Calculated properties

| Formula | Space group | System | Theory | Remark | Result |
|---|---|---|---|---|---|
| DyTl | Pm-3m | - | rev-vdW-DF2+U | - | net magnetization 2.42 μB/atom |
| Ti$_{4}$AlSiN$_{2}$ | P$\bar{6}$m2 | neutral N on the Si site (N$_{\mathrm{Si}}$), 32-atom simulation cell | HISS | - | density of states within about 0.4 eV of the Fermi energy 0.315 states/eV per atom |
| PtBi$_{2}$Se(11$\bar{2}$0) slab | R$\bar{3}$m | slab thickness = 4.0 Å | HSE | - | theoretical bandgap 0.00 eV |
| WCr$_{2}$ | - | thin film exposing the (001) face, ≈13 Å thick, Cr → V substitution at the outermost Cr sites | DFT-LDA | - | WF 3.94 eV |
| InGa2N2As | Imm2 | (010) surface, 7.3 Å film | vdW-DF3-opt2 | - | surface formation energy 0.89 J/m² |
| Hf$_{6}$Sb$_{2}$As(10$\bar{1}$0) slab | P$\bar{6}$2m | slab thickness = 12.9 Å | r²SCAN | - | ⟨d$_{NN}$⟩ 2.786 Å; film thickness (nucleus to nucleus) 11.11 Å; separation of the closest pair of atoms 2.671 Å |
| MgTe | R3m | substitutional Se impurity at the Te site (Se$_{\mathrm{Te}}$) (site 1 of 3), substituted fraction x = 1/21 | vdW-DF-C09 | doubtful: it includes the strain energy of another functional's geometry | substitution energy E$_{sub}$ -0.80 eV |
| Rb5H3Cl2 | C2/m | neutral Cl vacancy, 30-atom cell | r²SCAN | - | M$_{tot}$ per cell 1 Bohr magnetons; maximum local spin moment 0.015 Bohr magnetons |